Simulation summary

an O vacancy near the interface of SiO2 on Si3N4 (model 2) (1.3 Å into the amorphous SiO2 from interface 1, at a site bonded to 2 Si) was studied in HSE06 (remark: one site in one model; includes a wider rearrangement of the stack; this method missed its lab check), where its Franck–Condon (vertical) transition level from charge -1 to -2, above Ev of a-Si3N4 equals 4.82 eV, its E_relax after vertical transition (-1 → -2) equals 1.04 eV, its Franck–Condon (vertical) transition level from charge -2 to -1, above Ev of a-Si3N4 equals 2.65 eV, its E_relax after vertical transition (-2 → -1) equals 1.13 eV and its offset ΔQ of the potential energy minima in the configuration coordinate diagram, -1/-2 equals 2.5 amu^½ Å.